Computed values

[r2SCAN] substitutional N at the O site with added H near the interface between amorphous Al₂O₃ and bixbyite In₂O₃(001), 2.5 Å away from interface 1, within the bixbyite In₂O₃ (remark: one site in one model; the passivant doesn't stay bonded at the defect; not checked against measurements): binding energy (positive if bound) relative to interstitial H 7.3 Å into the bixbyite In2O3 (Fermi level at the VBM of bixbyite In2O3) = -0.80 eV